Computed values

formula & symmetry & case & functional & remark & result \\
\hline
Y2CBr2 & R-3m & sheet, 2 layers & LDA (VWN) & - & electron effective mass 0.32 electron masses \\
Ca6Zn5Sn & Immm, No. 71 & neutral calcium vacancy defect (next to 6 Ca, 2 Sn and 6 Zn), cell size N_atoms = 24 & r2SCAN+D3(BJ)-ATM & - & density of states within about 0.4 eV of the Fermi level 0.551 states/eV per atom \\
Ir2Al8Ge(010) surface & C2/m, No. 12 & 7.1 Å thin film & HSE06 & - & work function 4.36 eV \\
HfZr5N6 & P-62m, No. 189 & - & PBEsol & - & density of states within about 0.4 eV of the Fermi level 0.584 states/eV per atom; energy of mixing from ZrN and HfN in the P-62m structure 11.60 meV/atom \\
Pb3Sn2S5(100) surface & C2/m, No. 12 & 10.6 Å thin film & r2SCAN & - & surface energy 0.41 J/m² \\
SnTeS4 & - & neutral tellurium-on-sulfur antisite (next to 1 Sn and 2 Te) in a sheet, cell size N_atoms = 36 & HISS+SOC & - & calculated widest gap near the Fermi level 1.499 eV; calculated gap between filled and empty levels 1.499 eV \\
Pt2Pd3Cu(101) surface & P4/mmm, No. 123 & 10.7 Å thin film & r2SCAN & - & work function 4.90 eV \\
CaMnIrGe2 & I-4m2, No. 119 & - & PBEsol & - & volume 17.2 Å³ per atom \\
ScBiSe & P4/nmm, No. 129 & - & r2SCAN & - & lattice constant a 3.887 Å; lattice constant c 10.20 Å \\
Cs2LiFeCl6 & Fm-3m & (110) surface, 14.1 Å film & MS-PBEl & not the ground state & magnetic moment 0.50 μB per atom \\
Mn4Co3Ni(100) surface & I4/mmm, No. 139 & 4.0 Å thin film & PBEsol & - & calculated band gap 0.00 eV \\
InGa4NAs4 & Cm, No. 8 & neutral gallium vacancy defect (site 3 of 4), cell size N_atoms = 30 & HSE06 & doubtful: the moment doesn't fit the electron count, so bands are partly filled on this k-mesh & calculated gap between filled and empty levels 0.000 eV; net spin moment of the cell 1.5 μB; largest spin moment on one atom 0.138 μB \\
LaGe3 & R-3m, No. 166 & - & HSE06 & - & density of states within about 0.4 eV of the Fermi level 0.350 states/eV per atom \\
Hf2S3Te & C2/m, No. 12 & 2D form, N = 3 layers & r2SCAN & - & calculated band gap 0.18 eV \\
V3B4 & Immm, No. 71 & - & PBEsol+DMFT & - & largest lasting moment of a d shell in the paramagnet 0.122 μB; largest instantaneous moment of a d shell 1.763 μB; mass enhancement of the quasiparticles 1.181 \\
NbW3S3Se5 & Pm & P substituting for S (site 2 of 3), 1 in 6 & HSE06 & doubtful: it includes the strain energy of another functional's geometry & substitution energy 1.83 eV \\
LaRhGa & P4/nmm & - & mBEEF & - & calculated band gap 0.00 eV \\
MgCdZn2O4 & I-42m & neutral Cd vacancy, 32-atom cell, from the pure elements & PET-OMat-S (machine-learned potential) & doubtful: the cell, or its vacuum, may be too small for this result & formation energy 4.34 eV \\
HfW2RuO8 & Cmm2 & Cl substituting for O (site 1 of 4), 1 in 16 & LDA & - & density of states within about 0.4 eV of the Fermi level 0.388 states/eV per atom \\
Ti10ZnSb5 & C2, No. 5 & - & LDA & doubtful: the average over energy may be far from the value at the Fermi level itself, and can even change the other way & density of states within about 0.4 eV of the Fermi level 0.976 states/eV per atom \\
Y6AuSe5 & C2/m & (010) surface, 18.2 Å film & PBEsol & - & calculated band gap 0.00 eV \\
Sc4RhPd3(110) surface & P4/mmm, No. 123 & 11.3 Å thin film & HSE06 & - & calculated band gap 0.00 eV \\
BaAg4As2 & P42/mnm & (001) surface, 6.4 Å film & r2SCAN & - & surface energy 0.73 J/m² \\
hexagonal lithium peroxide & P6_3/mmc, No. 194 & cobalt dopant on a lithium site (site 1 of 2), sublattice concentration 1/36 & PBEsol & - & net spin moment of the cell 2 μB; largest spin moment on one atom 1.718 μB \\
RuPtP & F-43m, No. 216 & - & r2SCAN & - & formation energy -0.54 eV per atom \\
Y5AgSe3S & Cm, No. 8 & - & PET-MAD-S 1.6 (machine-learned potential) & - & transverse speed of sound in a polycrystal 2.377 km/s; elastic Debye temperature 274.4 K \\
Pb4GeTe5(110) surface & I4, No. 79 & 14.2 Å thin film & LDA & - & electron affinity 3.73 eV \\
In2Ga3AsSb4(11-20) surface & R3m, No. 160 & 6.6 Å thin film & r2SCAN & - & mean distance to the nearest neighbour 2.624 Å; distance between the film's outermost nuclei 5.237 Å; shortest distance between two atoms 2.414 Å \\
ZrSn2S5Se & Cm, No. 8 & 2D form, 1-layer & HISS & - & ionization energy 7.18 eV \\
Co2HfSi2 & I4/mmm, No. 139 & antimony dopant on a silicon site, sublattice concentration 1/10 & MACE-MPA-0 (machine-learned potential) & - & substitution energy 1.97 eV \\
Sr2Pd3InGe4 & P-4m2, No. 115 & neutral interstitial oxygen atom, 30-atom supercell, referenced to the pure elements & PBEsol & - & formation energy -1.98 eV \\
Co3Ag & P-6m2 & Zn substituting for Ag, 1 in 9 & r2SCAN & - & spin polarisation near the Fermi level -68.18 % \\